According to RPBE + dilute-defect thermodynamics with r2SCAN vibrations, a Ta self-interstitial in tantalum trialuminide (Al3Ta) in I4/mmm (Ta–Al split dumbbell centred on an Al site, aligned close to ⟨001⟩, Al3Ti-type (D0_22) structure) (remark: not checked against measurements) has a log10 of the equilibrium defect concentration per lattice site at 400 °C in the stoichiometric crystal of -45.1, a log10 of the equilibrium defect concentration per lattice site at 400 °C with 0.2 at.% excess Al of -50.6 and a log10 of the equilibrium defect concentration per lattice site at 400 °C with 0.2 at.% excess Ta of -40.9.